r²SCAN+rVV10 predicts that SrCa3Pd2 (C2/m) has a main component Vzz of the EFG tensor at Sr of -2.79 ×10²¹ V/m², an asymmetry parameter of the electric field gradient at Sr of 0.13, a magnitude of CQ(Sr) of 20.6 MHz and a maximum strontium nuclear quadrupole resonance (NQR) frequency of 3.43 MHz.